Crystal & Space group & System & Method & ΔE$_{sub}$ [eV] \\
\hline
mercury phosphide (HgP$_{2}$) & P4$_{3}$2$_{1}$2 & tellurium replacing phosphorus (next to 2 P), 1 in every 32 substituted & DFT-PBEsol & 1.20 \\